| Formula | System | Theory | Remark | W 4f7/2 XPS peak position on a Fermi-referenced binding-energy scale calibrated with one measured line [eV] | W 4f7/2 CLS relative to the substrate component [eV] |
|---|---|---|---|---|---|
| bare W(110) | surface W atom (bonded to 10 W, and to S of the adsorbate; 0.1 Å above the adsorbate-free surface's top heavy atom; one of 2 alike) beside intact adsorbed HexSH, coverage 0.88 per nm² | PBEsol ΔSCF on r²SCAN+rVV10 geometries | its lab check passed, but had no case like this; at best metastable, as a reacted form is lower | 31.20 | -0.19 |